Computed values

InRbTe$_2$ (101) in I4/mcm (5.6 Å film) was studied in HSE06@PBE, where its ionization energy equals 4.92 eV.

The (100) surface of ZrO2 in Pca21 (7.9 Å film) was studied in r²SCAN, where its ionization energy equals 7.64 eV.